According to r²SCAN, L10 PdMn has a largest atomic moment of 4.12 μB, a magnetisation of 0.00 T, a size of the spin polarisation at Fermi level of 0.0 % and a lead of parallel spins over the best other order of -162 meV per magnetic atom. In experiments on PdMn (CuAuI type, P4/mmm), the ordered moment is 4.4 μB (for Mn, 298 K, neutron diffraction).
At the r²SCAN level, Pd<sub>2</sub>NiYH (P4/mmm, No. 123) shows a density of 9.00 g/cm³, an energy above competing phases of 170 meV/atom, a cohesive energy of 4.35 eV/atom and a states at Fermi level of 0.21 per eV per atom.
At the r²SCAN level, double perovskite Ba<sub>2</sub>NaIO<sub>6</sub> shows a density of 5.95 g/cm³ and a cohesive energy of 4.35 eV/atom.
According to r²SCAN, TiSi<sub>5</sub>O<sub>12</sub> (P1, No. 1) has a formation energy of -3.03 eV/atom.
According to GGA-PBE, NiFeP (Pnma, No. 62) has a volume of 11.0 Å³/atom.
According to HSE, zirconium diiodide (P2<sub>1</sub>/m, No. 11) has a formation energy of -1.05 eV/atom. As measured, ZrI2 (phase not stated) has a formation enthalpy of -259.41 kJ/mol (298 K).
According to HSE, KAc(SO4)2 (P-42m) has a calculated least direct gap of 7.13 eV.
According to r²SCAN, Bi<sub>2</sub>ScLi<sub>3</sub> (P-3m1, No. 164) has a density of 6.34 g/cm³, an energy above competing phases of 9 meV/atom, a cohesive energy of 2.91 eV/atom and a states at Fermi level of 0.083 per eV per atom.
According to HSE, Rb3AgAu2Bi2 (C2/m) has a calculated band gap of 1.31 eV.
At the r²SCAN level, MnFe<sub>2</sub>Sb (Fm-3m, No. 225) shows a density of 8.59 g/cm³, an energy above competing phases of 282 meV/atom, a cohesive energy of 3.61 eV/atom and a states at Fermi level of 0.67 per eV per atom.
At the HSE level, WHfLa<sub>2</sub>O<sub>8</sub> (C2, No. 5) shows a formation energy of -3.19 eV/atom.
According to GGA-PBE, Co2SbAs5 (C2/m) has a density of 6.83 g/cm³, a cohesive energy of 3.69 eV/atom and a states at Fermi level of 0.00 per eV per atom.